Computed values

Q: What does WC give for CdAgPdBa in R3m?
A: The heat of formation is -0.40 eV atom⁻¹.

Task: estimate the r²SCAN result for ZnS in I4/m.
Answer: heat of formation -0.86 eV atom⁻¹
When ZnS (cubic, F-43m) is measured, the formation enthalpy is -205.2 kJ/mol (298 K).

Task: estimate the r2SCAN+D3(BJ) result for CdLi₂SiS₃Te in Cm (remark: doubtful: it includes the strain energy of another functional's geometry).
Answer: heat of formation -1.02 eV atom⁻¹

Q: What does GGA-PBEsol give for RhNbBaAs₂ in I4̄m2?
A: The heat of formation is -0.81 eV atom⁻¹.

Q: What does r2SCAN+D3(BJ)-ATM give for RbAuSeS2 in C2/c (remark: doubtful: it includes the strain energy of another functional's geometry)?
A: The heat of formation is -0.59 eV atom⁻¹.

Task: estimate the rSCAN result for double perovskite NbLuBa₂O₆.
Answer: heat of formation -3.40 eV atom⁻¹

Task: estimate the GGA-PBEsol result for Al₂Pd in Fm3̄m.
Answer: heat of formation -0.62 eV atom⁻¹

Q: What does r²SCAN give for RuIr3 in Cmmm?
A: The heat of formation is -0.03 eV atom⁻¹.

Q: What does optB88-vdW give for Cu₂MgSiS₄ in I4̄2m (remark: doubtful: it includes the strain energy of another functional's geometry)?
A: The heat of formation is -0.87 eV atom⁻¹.

Q: What does r2SCAN+rVV10 give for PdCa₂N₂ in I4/mmm?
A: The heat of formation is -0.71 eV atom⁻¹.

Q: What does vdW-DF-C09 give for KCaI3 in Cmcm?
A: The heat of formation is -2.09 eV atom⁻¹.

Q: What does GGA-PBEsol give for SnAg₂Sb in R3̄m?
A: The heat of formation is 0.13 eV atom⁻¹.

Task: estimate the SCAN result for GaIrTiZn in F4̄3m.
Answer: heat of formation -0.64 eV atom⁻¹

Q: What does GGA-PBEsol give for Ru₄V₃Zr in Im3̄m?
A: The heat of formation is -0.24 eV atom⁻¹.

Task: estimate the RPA@r2SCAN result for TaVN2 in Pmm2.
Answer: heat of formation -1.18 eV atom⁻¹

Task: estimate the r²SCAN result for Cs2AuSb in Cmcm.
Answer: heat of formation -0.64 eV atom⁻¹

Task: estimate the WC result for Al₂GaBSb₄ in Pmm2.
Answer: heat of formation 0.08 eV atom⁻¹

Q: What does SevenNet-0 (machine-learned potential) give for AuRu₂Sc₃ in P4/mmm?
A: The heat of formation is -0.72 eV atom⁻¹.

Q: What does r²SCAN give for Hg₆Se₄TeS in Cm?
A: The heat of formation is -0.23 eV atom⁻¹.

Q: What does r²SCAN give for InCdNO in Pmc2₁?
A: The heat of formation is -0.59 eV atom⁻¹.

Q: What does HSE give for RuCuO3 in Pmmm?
A: The heat of formation is -0.56 eV atom⁻¹.

Task: estimate the GGA-PBEsol result for Sr₂GeN₂F₂ in P3̄m1.
Answer: heat of formation -1.79 eV atom⁻¹

Q: What does GGA-PBEsol give for Ni₂Mo in Cmcm?
A: The heat of formation is -0.11 eV atom⁻¹.

Q: What does r²SCAN give for BiLi₂NaBr₆ in R3?
A: The heat of formation is -1.49 eV atom⁻¹.

Task: estimate the TPSS result for TaNb in P21/m.
Answer: heat of formation 0.00 eV atom⁻¹

Task: estimate the WC result for VTa₃Hf₂C₄ in C2 (remark: doubtful: it includes the strain energy of another functional's geometry).
Answer: heat of formation -0.76 eV atom⁻¹

Q: What does SCAN+rVV10 give for Mg₄Na₂Cs₂As₃P in I4mm?
A: The heat of formation is -0.73 eV atom⁻¹.

Q: What does MACE-MPA-0 (machine-learned potential) give for CdCu₂Sr₂O₂S₂ in I4/mmm?
A: The heat of formation is -1.35 eV atom⁻¹.

Q: What does HSE give for MgK₂GeS₄ in I4̄2m (remark: doubtful: it includes the strain energy of another functional's geometry)?
A: The heat of formation is -1.15 eV atom⁻¹.

Task: estimate the r²SCAN result for Ca4TeSIBr in P2/m.
Answer: heat of formation -1.76 eV atom⁻¹

Q: What does AM05 give for RhPt2Zn4 in I4/mmm (remark: doubtful: it includes the strain energy of another functional's geometry)?
A: The heat of formation is -0.39 eV atom⁻¹.

Task: estimate the GGA-PBEsol result for AsNbO₄ in Cmc2₁.
Answer: heat of formation -2.01 eV atom⁻¹